Calculated properties

| Crystal | Space group | Case | Functional | Remark | ΔEf [eV] |
|---|---|---|---|---|---|
| Pt3TeSSe4 | Cm | neutral Pt vacancy (next to 1 S, 3 Se and 2 Te), supercell size: 27 atoms, reference: pure elements | LDA | doubtful: it includes the strain energy of another functional's geometry | 1.95 |
| NbSe2 (niobium(IV) selenide) | P63/mmc | neutral Nb self-interstitial, 36-atom supercell, Nb-rich conditions | LDA | doubtful: it includes the strain energy of another functional's geometry | -0.95 |
| SiO2 (silicon dioxide) | I4/mcm | neutral Si self-interstitial, 24-atom supercell, Si-rich conditions | rev-vdW-DF2 | - | 3.81 |
| TaWMoP3 | P3m1 | neutral Ta on the Mo site, supercell size: 24 atoms, reference: pure elements | PBE | doubtful: it includes the strain energy of another functional's geometry | -0.75 |
| CdInAlO4 | Cm | neutral Al-on-In antisite, under -1.6% of biaxial strain in the (11-20) plane (on the ordered crystal's own axes), 28-atom cell, from the pure elements | PBEsol+D3(BJ) | doubtful: it includes the strain energy of another functional's geometry | -2.85 |
| MgZnSn2O6 | R3 | neutral Zn vacancy, supercell size: 40 atoms, reference: pure elements | MACE-MPA-0 (machine-learned potential) | - | 4.81 |
| Na5Cd2As3 | I4/mmm | neutral Na interstitial, 30-atom cell, from the pure elements | PET-OMAD-S (machine-learned potential) | - | 0.05 |
| Al5GaNP2As3 | Cm | neutral As vacancy (site 1 of 3), supercell size: 36 atoms, reference: pure elements | PBEsol | doubtful: it includes the strain energy of another functional's geometry | 2.55 |
| theta-aluminium oxide | C2/m | neutral O vacancy (site 2 of 3), 30-atom supercell, O-rich conditions | PBEsol | - | 6.73 |
| MgZnO2 | R-3m | neutral Zn vacancy, biaxially strained by -1.5% in the (0001) plane ({111} in cubic notation), cell of 28 atoms, elemental reference states | PBEsol | - | 4.92 |
| CuPt-ordered GaAlAs2 | - | neutral As on the Ga site, supercell size: 28 atoms, reference: pure elements | PBE+D3 | doubtful: it includes the strain energy of another functional's geometry | 1.79 |
| TaMoS2Te2 | P-6m2 | neutral O interstitial, supercell size: 24 atoms, reference: pure elements | r2SCAN+rVV10 | doubtful: it includes the strain energy of another functional's geometry | -0.59 |